## GaHPo (Cm)
r2SCAN shifted to the HSE06 gap+SOC results
optical absorption edge at 10 μm⁻¹ (direct transitions only): 2.20 eV

## SrGaSbO (P63mc)
r2SCAN shifted to the HSE06 gap results
optical absorption edge at 10 μm⁻¹ (direct transitions only): 2.76 eV

## K<sub>2</sub>PdBrF<sub>3</sub> (Amm2, #38)
r2SCAN shifted to the HSE06 gap results
optical absorption edge at 10 μm⁻¹ (direct transitions only): 3.97 eV

## Cs<sub>3</sub>ReCl<sub>2</sub>F<sub>6</sub> (C2/m, #12)
r2SCAN shifted to the HSE06 gap results
optical absorption edge at 10 μm⁻¹ (direct transitions only): 6.79 eV
direct contribution to the absorption coefficient at 589 nm: 7.7 per μm

## CsPuGeS<sub>3</sub> (P2<sub>1</sub>/m, #11)
r2SCAN+rVV10 shifted to the HSE06 gap results
optical absorption edge at 10 μm⁻¹ (direct transitions only): 2.53 eV

## CsNiMnCl<sub>6</sub> (C2, #5)
r2SCAN+U+rVV10 shifted to the HSE06 gap results
optical absorption edge at 10 μm⁻¹ (direct transitions only): 2.68 eV

## AgMgGe2O6 (C2/c)
r2SCAN shifted to the HSE06 gap results
optical absorption edge at 10 μm⁻¹ (direct transitions only): 2.32 eV

## K<sub>2</sub>PbCeS<sub>4</sub> (P2/m, #10)
r2SCAN+rVV10 shifted to the HSE06 gap results
optical absorption edge at 10 μm⁻¹ (direct transitions only): 2.55 eV
direct contribution to the absorption coefficient at 589 nm: 6.3 per μm